First-principles data

DFT (r2SCAN) run on GaH3SeSi4 in P21/m finished: formation energy = -0.11 eV/atom